DFT-r2SCAN predicts that tetragonal Ba2GaAl4Ge3 [P-4m2] has an interband part of Im ε(ω) at a photon energy of 0.5 eV of 38, an interband part of Im ε(ω) at a photon energy of 0.75 eV of 29, an interband part of Im ε(ω) at a photon energy of 1 eV of 22, an interband part of Im ε(ω) at a photon energy of 1.25 eV of 20, an interband part of Im ε(ω) at a photon energy of 1.5 eV of 18 and an interband part of Im ε(ω) at a photon energy of 2 eV of 23.
DFT-r2SCAN predicts that Ga2Hf5N3 [R-3m] has an interband part of Im ε(ω) at a photon energy of 0.5 eV of 61, an interband part of Im ε(ω) at a photon energy of 0.75 eV of 42, an interband part of Im ε(ω) at a photon energy of 1 eV of 31, an interband part of Im ε(ω) at a photon energy of 1.25 eV of 27, an interband part of Im ε(ω) at a photon energy of 1.5 eV of 27 and an interband part of Im ε(ω) at a photon energy of 2 eV of 26.
DFT-r2SCAN predicts that cubic CuCo4S8 [F-43m] has an interband part of Im ε(ω) at a photon energy of 3 eV of 8.8 and an interband part of Im ε(ω) at a photon energy of 5 eV of 4.7.
DFT-r2SCAN predicts that triclinic Au5Ga2Al2 [P-1] has an interband part of Im ε(ω) at a photon energy of 3 eV of 13 and an interband part of Im ε(ω) at a photon energy of 5 eV of 4.6.
DFT-r2SCAN gives Ti3Nb2Pt [Cmmm] an interband part of Im ε(ω) at a photon energy of 0.5 eV of 105, an interband part of Im ε(ω) at a photon energy of 0.75 eV of 76, an interband part of Im ε(ω) at a photon energy of 1 eV of 63, an interband part of Im ε(ω) at a photon energy of 1.25 eV of 45, an interband part of Im ε(ω) at a photon energy of 1.5 eV of 31 and an interband part of Im ε(ω) at a photon energy of 2 eV of 23.
DFT-r2SCAN gives tetragonal Ni2GaSi [P4/mmm] an interband part of Im ε(ω) at a photon energy of 0.5 eV of 25, an interband part of Im ε(ω) at a photon energy of 0.75 eV of 19, an interband part of Im ε(ω) at a photon energy of 1 eV of 21, an interband part of Im ε(ω) at a photon energy of 1.25 eV of 20, an interband part of Im ε(ω) at a photon energy of 1.5 eV of 20 and an interband part of Im ε(ω) at a photon energy of 2 eV of 18.
DFT-r2SCAN gives V4ZnC3 [P63/mmc] an interband part of Im ε(ω) at a photon energy of 0.5 eV of 51, an interband part of Im ε(ω) at a photon energy of 0.75 eV of 40, an interband part of Im ε(ω) at a photon energy of 1 eV of 41, an interband part of Im ε(ω) at a photon energy of 1.25 eV of 47, an interband part of Im ε(ω) at a photon energy of 1.5 eV of 48 and an interband part of Im ε(ω) at a photon energy of 2 eV of 25.
DFT-r2SCAN predicts that orthorhombic VMn3Ru4 [Pmmm] has an interband part of Im ε(ω) at a photon energy of 0.5 eV of 78, an interband part of Im ε(ω) at a photon energy of 0.75 eV of 45, an interband part of Im ε(ω) at a photon energy of 1 eV of 39, an interband part of Im ε(ω) at a photon energy of 1.25 eV of 35, an interband part of Im ε(ω) at a photon energy of 1.5 eV of 35 and an interband part of Im ε(ω) at a photon energy of 2 eV of 35.
DFT-r2SCAN predicts that tetragonal GeSi2P4 [P-42m] has an interband part of Im ε(ω) at a photon energy of 0.5 eV of 0.92, an interband part of Im ε(ω) at a photon energy of 0.75 eV of 1.1, an interband part of Im ε(ω) at a photon energy of 1 eV of 1.5, an interband part of Im ε(ω) at a photon energy of 1.25 eV of 1.9, an interband part of Im ε(ω) at a photon energy of 1.5 eV of 2.4 and an interband part of Im ε(ω) at a photon energy of 2 eV of 4.2.
r2SCAN+rVV10 gives hexagonal La3YBi5 [P63/mcm] an interband part of Im ε(ω) at a photon energy of 3 eV of 16 and an interband part of Im ε(ω) at a photon energy of 5 eV of 8.6.
DFT-r2SCAN predicts that Sr2Pd3Zn5 [Ibam] has an interband part of Im ε(ω) at a photon energy of 0.5 eV of 70, an interband part of Im ε(ω) at a photon energy of 0.75 eV of 47, an interband part of Im ε(ω) at a photon energy of 1 eV of 36, an interband part of Im ε(ω) at a photon energy of 1.25 eV of 30, an interband part of Im ε(ω) at a photon energy of 1.5 eV of 24 and an interband part of Im ε(ω) at a photon energy of 2 eV of 12.
r2SCAN+rVV10 gives orthorhombic BaBi2CuS4 [Cmcm] an interband part of Im ε(ω) at a photon energy of 0.5 eV of 6.4, an interband part of Im ε(ω) at a photon energy of 0.75 eV of 5.5, an interband part of Im ε(ω) at a photon energy of 1 eV of 5.5, an interband part of Im ε(ω) at a photon energy of 1.25 eV of 0.73, an interband part of Im ε(ω) at a photon energy of 1.5 eV of 1.2 and an interband part of Im ε(ω) at a photon energy of 2 eV of 7.2.
DFT-r2SCAN gives tetragonal CoNi2Pt [I4/mmm] an interband part of Im ε(ω) at a photon energy of 3 eV of 12 and an interband part of Im ε(ω) at a photon energy of 5 eV of 5.2.
DFT-r2SCAN gives orthorhombic Hf3Rh4Cu [Pmmm] an interband part of Im ε(ω) at a photon energy of 0.5 eV of 23, an interband part of Im ε(ω) at a photon energy of 0.75 eV of 25, an interband part of Im ε(ω) at a photon energy of 1 eV of 26, an interband part of Im ε(ω) at a photon energy of 1.25 eV of 23, an interband part of Im ε(ω) at a photon energy of 1.5 eV of 20 and an interband part of Im ε(ω) at a photon energy of 2 eV of 21.
DFT-r2SCAN gives monoclinic Zr8Co2Rh [C2/m] an interband part of Im ε(ω) at a photon energy of 3 eV of 19 and an interband part of Im ε(ω) at a photon energy of 5 eV of 10.
r2SCAN+rVV10 predicts that orthorhombic CdBi2 [Pnnm] has an interband part of Im ε(ω) at a photon energy of 0.5 eV of 39, an interband part of Im ε(ω) at a photon energy of 0.75 eV of 44, an interband part of Im ε(ω) at a photon energy of 1 eV of 41, an interband part of Im ε(ω) at a photon energy of 1.25 eV of 27, an interband part of Im ε(ω) at a photon energy of 1.5 eV of 25 and an interband part of Im ε(ω) at a photon energy of 2 eV of 21.